DFT results

LaCu2Au4 (space group Cmcm) | r²SCAN | crystal density 13.55 g/cm^3 | signed distance to the hull of all other phases (positive above) 36 meV/atom | cohesive energy 4.08 eV per atom | density of states at the Fermi level 0.42 per eV per atom
NiWSiO6 (space group I4_1/amd) | r²SCAN+U | crystal density 6.19 g/cm^3 | signed distance to the hull of all other phases (positive above) 169 meV/atom
CuBO3 (space group Pmma) | r²SCAN+U+rVV10 | crystal density 4.54 g/cm^3 | signed distance to the hull of all other phases (positive above) 179 meV/atom
iron(II) oxide (FeO) (space group I-4m2) | r²SCAN+U | crystal density 4.98 g/cm^3 | signed distance to the hull of all other phases (positive above) 69 meV/atom [observed: FeO (Fm-3m): density 5900 kg/m³, or 5.9 g/cm³ (293 K)]
LiHgPb2 (space group P4/mmm) | r²SCAN | crystal density 10.41 g/cm^3 | signed distance to the hull of all other phases (positive above) 44 meV/atom | cohesive energy 2.06 eV per atom | density of states at the Fermi level 0.39 per eV per atom
MgGa2SiO6 (space group Aem2) | r²SCAN | crystal density 4.77 g/cm^3 | cohesive energy 5.46 eV per atom
full-Heusler Co2MnAl | r²SCAN | crystal density 7.31 g/cm^3 | signed distance to the hull of all other phases (positive above) 8 meV/atom | cohesive energy 4.42 eV per atom | density of states at the Fermi level 0.41 per eV per atom
LiAg2VO4 (space group P21/c) | r²SCAN | crystal density 5.18 g/cm^3 | signed distance to the hull of all other phases (positive above) 25 meV/atom
CoRhSbAs3 (space group P2_1/c), ISPIN = 1 | r²SCAN+rVV10 | crystal density 8.10 g/cm^3 | cohesive energy 4.20 eV per atom
YCrS3 (space group R3c) | r²SCAN | crystal density 3.84 g/cm^3 | signed distance to the hull of all other phases (positive above) 106 meV/atom | cohesive energy 4.91 eV per atom
Ti3CTe (space group Cmcm) | r²SCAN+rVV10 | crystal density 6.19 g/cm^3 | signed distance to the hull of all other phases (positive above) 20 meV/atom | cohesive energy 5.79 eV per atom | density of states at the Fermi level 0.55 per eV per atom
Bi2MoO5 (space group Pca2_1) | r²SCAN+rVV10 | crystal density 8.11 g/cm^3 | signed distance to the hull of all other phases (positive above) 92 meV/atom | cohesive energy 4.80 eV per atom | density of states at the Fermi level 0.14 per eV per atom